Simulation summary

Crystal	System	Theory	Remark	Result
the aqueous cleavage of the Si-N bond of Si(NH2)F2-N(SiH3)2 (a cluster model of silicon nitride) by H3PO4	3 further explicit waters, etchant at 1 mol/L, associative path	r2SCAN-D4/SMD//B3LYP-D4	this method missed its lab check; ωB97M-V's Si-N barriers are far below those from measured etch rates	Gibbs energy barrier at 25 °C (largest rise from the reactants or any minimum reached first) 32.3 kJ/mol; log10 of the Eyring rate per bond in s⁻¹ (25 °C, 1 mol/L of etchant) 7.1
H3PO4-mediated Si–N bond scission in the SiCN model cluster Si(NH2)3-NHCH3 in water	with 3 extra explicit water molecules and 1 M etchant, via an associative route other than the lowest route identified	PBE0-D3(BJ)/SMD//B3LYP-D4	this method missed its lab check; ωB97M-V's Si-N barriers are far below those from measured etch rates	Gibbs energy barrier at 25 °C (largest rise from the reactants or any minimum reached first) 52.5 kJ/mol